{"formula": "BaCuSi", "sg": "P213", "case": "Sr substituting for Ba, 1 in 8", "xc": "DFT-PBEsol", "ΔE_sub [eV]": 0.0}
{"formula": "Ba8RhAu4", "sg": "R-3m", "case": "Pt substituting for Au (site 1 of 2), 1 in 8", "xc": "DFT-r2SCAN", "ΔE_sub [eV]": 0.1}
{"formula": "Ca₂Rh₄GaSn₃", "sg": "C222, no. 21", "case": "Pb_Sn center (4-fold site), 1 in every 9 substituted", "xc": "rMS-RPBEl", "remark": "doubtful: it includes the strain energy of another functional's geometry", "ΔE_sub [eV]": 1.0}
{"formula": "ordered Cs₀.₄Li₀.₆Br", "sg": "C2/m, no. 12", "case": "Se_Br center (4-fold site), 1 in every 15 substituted", "xc": "r²SCAN+D3(BJ)", "remark": "doubtful: it includes the strain energy of another functional's geometry", "ΔE_sub [eV]": 2.9}
{"formula": "Sr₂Pt₃AgGe₄", "sg": "C222, no. 21", "case": "Si_Ge center (site 3 of 3), 1 in every 12 substituted", "xc": "DFT-PBEsol", "ΔE_sub [eV]": -0.2}
{"formula": "Au₄In₃Sn₃", "sg": "P3m1, no. 156", "case": "Cu_Au center (site 1 of 4), 1 in every 12 substituted", "xc": "PET-MAD-S 1.6 (machine-learned potential)", "ΔE_sub [eV]": 0.6}
{"formula": "Mg₂CdSe₂Te", "sg": "Cm, no. 8", "case": "Zn_Cd center, 1 in every 6 substituted", "xc": "PET-MAD-S 1.6 (machine-learned potential)", "ΔE_sub [eV]": 0.0}
{"formula": "alpha-AgGaO2", "sg": "R-3m", "case": "Pd substituting for Ga, 1 in 7", "xc": "DFT-PBEsol", "ΔE_sub [eV]": 4.2}